{"formula": "a-InGaZnO4 model prepared by cooling at 270 K/ps", "case": "Ga atom (bonded to 5 O; to 6 O without the defect; 2.25 Å from the defect) at interstitial H (charge -1; as a hydroxyl; nearest metals Ga at 2.2 Å, Ga at 2.3 Å, Ga at 2.6 Å, Zn at 2.7 Å and Ga at 2.8 Å)", "xc": "HSE06 on r2SCAN geometries", "remark": "such values missed their lab check; a learned potential made the glass; metals trap two of the electrons, and in HSE06 such forms are almost never as stable as charge +1; includes a lasting rearrangement of the glass", "quadrupole coupling C_Q of ⁷¹Ga [MHz]": 17.6}